Calculated properties

C5 Mo2 Si3 in R3m, No. 160 was studied in r2SCAN meta-GGA (remark: without LO-TO splitting), where its highest Γ-point phonon frequency equals 846 cm-1.
Within DFT (PBEsol), Ge2 Ni2 Sc1 in I4/mmm, No. 139 is found to have a density of states within about 0.2 eV of the Fermi energy of 0.765 states/eV per atom, an arithmetic mean of the Voigt and Reuss shear moduli of 43.12 GPa, an E_VRH of 117.0 GPa, a stiffness matrix element C11 of 180.2 GPa, a stiffness matrix element C12 of 84.94 GPa and a stiffness matrix element C13 of 127.8 GPa.
Within DFT-LDA, AgCd2GaSe4 in I-42m is found to have a mean atomic volume of 26 Å3/atom.
Within r2SCAN meta-GGA, Al3 Cu1 Ni1 Pt1 in P3m1, No. 156 (+1.2% uniaxial strain along [1-100]) (remark: doubtful) is found to have a total energy per atom referenced to zero strain of 0.401 meV per atom.
Within r2SCAN meta-GGA, K1 O4 Rb2 V1 in I-42m, No. 121 (at 2.5 GPa) (remark: without LO-TO splitting) is found to have a highest Γ-point phonon frequency of 839 cm-1.
Within DFT (PBEsol), Cu2 Ga1 Ni2 Zr1 in Imm2, No. 44 (-0.5% biaxial strain in the (001) plane) is found to have a mean atomic volume of 13 Å3/atom.
N2 Nb1 Zr1 in Pmma, No. 51 was studied in SevenNet-0 (machine-learned potential), where its frequency of the lowest Γ-point optical mode (negative values denote imaginary frequencies) equals 93.03 cm-1.
Ti2NbV2Fe in C2/m was studied in r2SCAN meta-GGA, where its mean atomic volume equals 15 Å3/atom.
Cl4 I2 Rb2 Te1 in I4/mmm, No. 139 (at 4.5 GPa) was studied in DFT-LDA, where its mean atomic volume equals 28 Å3/atom.
In1 O2 Ti4 Zn1 in P-6m2, No. 187 was studied in r2SCAN meta-GGA (remark: without LO-TO splitting), where its highest Γ-point phonon frequency equals 467 cm-1.
Within PET-OMat-S (machine-learned potential), Cu2 Hf3 Zn1 in P4/mmm, No. 123 is found to have an arithmetic mean of the Voigt and Reuss shear moduli of 32.10 GPa, an E_VRH of 88.37 GPa, a stiffness matrix element C11 of 140.0 GPa, a stiffness matrix element C12 of 108.2 GPa, a stiffness matrix element C13 of 110.3 GPa and a stiffness matrix element C33 of 137.2 GPa.
O9 Sn1 Sr3 Ti2 in P-3m1, No. 164 was studied in r2SCAN meta-GGA, where its mean atomic volume equals 12 Å3/atom.
Ti2ZnGe in I4/mmm was studied in DFT (PBEsol), where its stiffness matrix element C13 equals 103.5 GPa, its stiffness matrix element C33 equals 201.1 GPa, its stiffness matrix element C44 equals 114.4 GPa, its unscreened plasma energy averaged over polarisation directions equals 4.253 eV, its ω_p (basal plane) equals 4.516 eV and its intraband plasma frequency ω_p (E ∥ c) equals 3.672 eV.
Within PBEsol0, Cd2PbS2Se in P1 is found to have a calculated minimum direct band gap of 2.403 eV.
Co1 Na2 O2 in R-3m, No. 166 was studied in r2SCAN meta-GGA, where its frequency of the lowest Γ-point optical mode (negative values denote imaginary frequencies) equals 143.2 cm-1.
Within HSE06 hybrid DFT, In7 Sn2 in P-31m, No. 162 (+1.6% biaxial strain in the (11-20) plane, other dimensions held) is found to have a total energy per atom referenced to zero strain of 3.735 meV per atom and a mean in-plane stress σ_∥ (positive = tensile) of 1.415 GPa.
C3 Ge1 Si4 in I-42m, No. 121 (+0.5% uniaxial strain along [110]) was studied in DFT (PBEsol), where its total energy per atom referenced to zero strain equals 0.282 meV per atom and its stress along the uniaxial loading direction (positive for tension) equals 1.522 GPa.
Within SevenNet-0 (machine-learned potential), TaRu7 in P-6m2 is found to have a mean atomic volume of 14 Å3/atom.
Within r2SCAN meta-GGA, Pd1 Pt1 Zn8 in P4/m, No. 83 is found to have a D_calc of 9.831 g/cm³, an avg. NN distance r_NN of 2.688 Å, an a of 6.056 Å, a unit-cell parameter c of 3.797 Å and a mean distance between the zinc site and the 12 closest atoms of 2.702 Å.
F6 In1 Sr1 in Fm-3m, No. 225 was studied in r2SCAN+D3(BJ), where its density of states within about 0.2 eV of the Fermi energy equals 2.295 states/eV per atom.
Within PET-MAD-S 1.6 (machine-learned potential), C6 Ge1 Sn1 in P3m1, No. 156 is found to have a bulk modulus B of 200 GPa.
Within r2SCAN meta-GGA, Hg4TeSe3 in P-43m is found to have a mean atomic volume of 31 Å3/atom.
Hf2 Ir1 O8 Ta1 in Cmm2, No. 35 was studied in HSE06 hybrid DFT, where its calculated minimum direct band gap equals 2.493 eV.
Within rev-vdW-DF2, Ba1 Cu1 Ge3 in I4mm, No. 107 is found to have a bulk modulus B of 56 GPa.